Calculated properties

[r2SCAN meta-GGA] a-InGaZnO4 (cooling rate 3 K/ps), O atom (bonded to 1 Ga and 2 Zn; 2.56 Å from the defect) at interstitial H (charge -1; as H on metal; nearest metals Ga at 1.6 Å, Zn at 1.8 Å, Zn at 2.5 Å, Ga at 2.6 Å and Zn at 2.7 Å) (remark: such values missed their lab check; a learned potential made the glass; usually not the lowest form at this charge; the sign means little, as η is near 1): nuclear quadrupole coupling constant C_Q of ¹⁷O = 3.40 MHz, quadrupolar asymmetry parameter ηQ = 0.96